{"formula": "amorphous SiO2 with 4.1 OH/nm²", "case": "bis(cyclopentadienyl)ruthenium adsorbed on a full inhibitor layer of acetic acid (bound by AcOH + OH* → C2H3O2* + H2O; 3.4 per nm²), less one molecule per cell,, 1.45 nm² supercell", "xc": "transition-state theory on ωB97M-V//r²SCAN+rVV10", "remark": "not checked against measurements; one patch of a glass that a learned potential made; the slab has a lower form; with estimated vibrations", "Arrhenius activation energy of molecular desorption (250 °C) [eV]": 0.58, "log10 of the rate constant of molecular desorption in s⁻¹ (150 °C)": 9.3, "log10 of the rate constant of molecular desorption in s⁻¹ (250 °C)": 10.7, "log10 of the rate constant of molecular desorption in s⁻¹ (350 °C)": 11.6}
{"formula": "ligand substitution [Al(C2H3O2)(H2O)5]²⁺ + C2H3O2⁻ ⇄ [Al(C2H3O2)2(H2O)4]⁺ + H2O in aqueous medium", "case": "ligand, in any protonation state: acetate", "xc": "PBE0-D3(BJ)/SMD//B3LYP-D4 with 12 explicit outer waters", "remark": "the same calculation in ωB97M-V/SMD missed its lab check; the method's mean absolute error on like measurements is 2.2 log units", "log10 of the binding constant at 25 °C": 2.1}